DFT results

Crystal	System	Method	Remark	Initial-state O 1s core-level shift (CLS) from the mean O binding energy in the defect-free film [eV]	Initial-state contribution to the O 1s binding energy shift, referenced to the same atom with no defect present [eV]
low-density a-InGaZnO4 (ρ = 5.53 g/cm³)	O atom (bonded to 2 In, 1 Ga and 1 Zn; 3.89 Å from the defect) at interstitial H (charge -1; as H on metal; nearest metals In at 1.9 Å, In at 2.0 Å, In at 3.6 Å, In at 3.7 Å and In at 3.7 Å)	r²SCAN	not checked against measurements; a learned potential made the glass; usually not the lowest form at this charge; without the cell's charged background, about 0.2 eV higher per unit of positive charge; with the core hole its sign may differ	-0.07	-0.04